{"compound": "Al(111) on MgO(110) (rock salt structure)", "method": "r2SCAN+rVV10", "remark": "this method failed a lab check: a work of adhesion's change between two substrates", "work of separation [J/m²]": 2.00, "work of adhesion (at most twice the metal's surface energy) [J/m²]": 2.00, "contact angle [degrees]": 19.4}
{"compound": "MoO₃(100)/cubic ZnS(110) stack", "method": "r2SCAN+rVV10", "work of separation [J/m²]": 0.301, "shortest distance across [Å]": 2.20, "interface dipole [eV]": 0.363}
{"compound": "Na(100)/BaZrO₃(100) stack", "method": "r2SCAN+rVV10", "shortest distance across [Å]": 2.68, "interface dipole [eV]": 0.747}
{"compound": "GaAs0.625Sb0.375/In0.375Al0.125Ga0.5As on In0.375Al0.625As(001)", "method": "HSE06 with spin–orbit coupling", "electron barrier from the first layer into the second [eV]": -0.193, "hole barrier from the first layer into the second [eV]": 0.398, "computed first layer's gap [eV]": 0.766, "computed second layer's gap [eV]": 0.971}